Simulation summary

seleninyl fluoride [P1] | AFQMC | cohesion energy: 3.111 eV per atom
TaVO5 [P-1] | PET-OMat-S+D3(BJ) (machine-learned potential) | max. Γ phonon freq. (computed cell): 915.3 cm-1 | energy of mixing ΔE_mix (reference states: Ta₂O₅ and V₂O₅, both in space group C2/c): 12.35 meV/atom
Sr₄N₂ClI [R3̄m] | DFT-r2SCAN | E_f: -1.54 eV per atom
LaAuSe2 [Pnnm] | WC | lowest ω_opt(Γ) (< 0 if imaginary): 11.73 cm-1
GaBiO₄ [Cmmm] | DFT-r2SCAN (remark: without LO-TO splitting) | ω_max(Γ): 704 cm-1
BePb₂Zn₂Te₅ [R3m] | HISS | calculated VBM–CBM gap: 0.59 eV
Pb₅Si₂C [Cmm2] | optB88-vdW | lowest ω_opt(Γ) (< 0 if imaginary): 14.05 cm-1
SbNTe [P2₁/c], +2% isotropic strain within the (001) plane | rVV10 | longest Te–X distance (X = first-shell neighbor): 2.949 Å | strain perpendicular to the (001) plane: -1.168 %